Calculated properties

We ran r²SCAN+rVV10 on dicarbonyl(cyclopentadienyl)(ethyl)ruthenium adsorbed on a full inhibitor layer of bis(dimethylamino)dimethylsilane (bound by SiMe2(NMe2)2 → SiC4H12N* + C2H6N*; 1.1 per nm²) on clean TiN(100) (1.78 nm² surface unit cell) (remark: its electronic state is in doubt) and found that its shortest adsorbate–surface O–Ti distance (O of the adsorbate, Ti of the surface) is 2.32 Å, its z-position of the precursor Ru relative to the top heavy atom of the undisturbed layer is 2.0 Å and its Q_Bader(adsorbate) is -0.08 e.